Computed values

At the PBEsol level, Sb incorporated on the As sublattice (next to 4 Y and 2 Zr) in Y₃ZrAs₄ (#65) (1 in 16) shows an energy of substitution of 1.05 eV.
At the SCAN+rVV10 level, the (001) surface plane of Ta₃WMo₈ (#71) (4.8 Å film) shows a density of electronic states g(E) within roughly 0.2 eV on either side of the Fermi level of 1.540 states/eV per atom.
At the rMS-RPBEl level, AlB2-type titanium diboride shows a density of electronic states g(E) within roughly 0.4 eV on either side of the Fermi level of 0.138 states/eV per atom.
At the PBEsol level, TiV₂C₂ (#166) shows a lowest zone-center optical phonon frequency (negative if imaginary) of 164.6 cm^-1.
According to r²SCAN, Ge₂Mg₂Se₃Te (#8) has an absorption edge at α = 10 μm⁻¹ of 1.759 eV, a power reflection coefficient at 589 nm of 49.92 %, a refractive index at 589 nm of 5.031, an Im(ñ) at 589 nm of 1.952, a refractive index at 193 nm of 1.598 and an Im(ñ) at 193 nm of 1.969.
At the PET-OMat-S (machine-learned potential) level, Ba2CoNiGa4 (P-1) shows a transverse elastic wave velocity in the polycrystal of 1.902 km/s and an elastic-constant Debye temperature TD of 224.2 K.
At the HSE06 level, Sb substituting for Se in Ga2Se2Te (I41md) (1 in 12) shows a calculated largest gap near EF of 1.531 eV and a calculated HOMO-LUMO gap of 0.000 eV.
According to PBEsol, the (112̄0) surface plane of SnGe₄Se₂Te₃ (#160) (4.1 Å film) has a specific surface energy of 0.26 J m⁻².
At the HSE06 level, the (110) surface plane of Sc₄PdIn₃ (#123) (7.0 Å film) shows a calculated band-gap energy of 0.00 eV.
At the mBEEF level, Na₁₆SbSe₁₅ (#156) shows a largest local spin magnetic moment μ_spin of 0.271 μB.
At the r²SCAN level, Cl incorporated on the Se sublattice (site 1 of 5) in Zn₆Se₅Te (#156) (20% Cl) (remark: doubtful: the moment doesn't fit the electron count, so bands are partly filled on this k-mesh) shows a cell spin magnetic moment of 0.637 μB and a largest local spin magnetic moment μ_spin of 0.208 μB.
At the r2SCAN+SOC level, the (010) surface of Sc3Ta2NbC6 (C2/m) (9.5 Å film) shows a density of electronic states g(E) within roughly 0.2 eV on either side of the Fermi level of 0.168 states/eV per atom.